Calculations on the band of the Si-O stretch of O bonded to Hf and Si (mixed with the Hf-O stretch of O bonded to Hf and Si; one mode per cell) at the reacting site after the step O-Hf(C5H5)(NMe2)2* → O-HfH(C5H5)(NMe2)* + MeN=CH2 (earlier: HfCp(NMe2)3 binds at O-H and loses NMe2 as HNMe2) on hydroxylated (101) face of α-cristobalite SiO$_{2}$ with 4.9 OH nm⁻² present as single silanols (cell covering 1.6 square nanometres) with rev-vdW-DF2 (remark: not checked against measurements; the product may have lower forms) yield an infrared intensity (per cell, field normal to the surface) of 400 km/mol.